Calculated properties

Formula & Symmetry & System & Functional & Remark & Result \\
\hline
Si$_{2}$N$_{2}$O (disilicon dinitride oxide) & No. 36 & antisite oxygen on the nitrogen sublattice, spin state with total moment 0 μB for defect charge +1 and 1 μB for defect charge 0 & HSE06 hybrid DFT & one charge is never the lowest (negative U); such values missed their lab check & relaxation energy (charge +1, from the geometry of charge 0) 3.00 eV \\
baddeleyite-type hafnium oxide & - & niobium on the hafnium site adjacent to sulfur on the oxygen site, charge 0, spin 1/2, on the O site with 3 Hf at a mean 2.08 Å, about C1 symmetry, nucleus: Hf with 7 O at 2.04 to 2.25 Å, 3.35 Å from the atom with the most spin & r²SCAN on HSE06 geometries & - & net spin on the atom (in its Voronoi cell) 0.007 electrons \\
N_O defect near the interface between amorphous HfO$_{2}$ and the amorphous InGaZn$_{4}$O$_{7}$ beneath it & - & z = 4.0 Å into a-InGaZn$_{4}$O$_{7}$ (z = 0 at interface 2), bonding neighbors: 1 Ga, 2 Zn & TASK & one site in one model; a metastable level in HSE06; the glass itself may hold the carrier; the same calculation in HSE06 missed its lab check & transition level above valence band of amorphous InGaZn4O7 (+1/0) 0.67 eV \\
fifth transition state in the aqueous cleavage of the Si-N bond of Si(NH2)F2-NHSiH3 (a cluster model of silicon nitride) by F⁻ with NH4⁺ & - & 3 further explicit waters, etchant at 1 mol/L, its parts already together, associative path; at this point: Si-N breaks & ωB97M-V/SMD//B3LYP-D4 & - & Si-N Wiberg bond order (bond to the leaving group) 0.07; intrinsic atomic orbital charge on the central Si 1.98 e; intrinsic atomic orbital charge on the leaving N -1.01 e \\